First-principles data

[HISS] Ge dangling bond (backed by two Ge and one Si) with added OH near the interface of SiO2 on relaxed Si0.25Ge0.75(001), 0.5 Å deep in Si0.25Ge0.75, measured from interface 2 (remark: one site in one model; a metastable level in HSE06; a lower structure may be missing; the passivant doesn't stay bonded at the defect; the defect moves or rebonds away from this site; its rebonding leaves an atom further out short of a bond; its depth differs with its charge; the same calculation in HSE06 missed its lab check): Et − Ev (-1/-2), Si0.25Ge0.75 = 0.99 eV